First-principles data

Within r2SCAN, LaCo$_2$As$_2$ (space group I4/mmm) is found to have a crystallographic density D$_x$ of 7.82 g/cc, a formation energy with respect to competing phases of 59 meV atom⁻¹, an E$_{coh}$ of 4.58 eV/atom and a N(E$_F$) of 0.52 per eV per atom.
HgAl$_2$SiO$_6$ (space group P2$_1$/c) was studied in r2SCAN, where its crystallographic density D$_x$ equals 5.80 g/cc, its formation energy with respect to competing phases equals 52 meV atom⁻¹ and its E$_{coh}$ equals 5.53 eV/atom.